Calculated properties

r2SCAN-D4//ωB97X-D3(BJ) gives the gas-phase dissociative ionization e⁻ + IrHCl2 → IrHCl⁺ + Cl + 2 e⁻ (remark: not checked against measurements) a thermochemical threshold E_th(0 K) of 13.04 eV.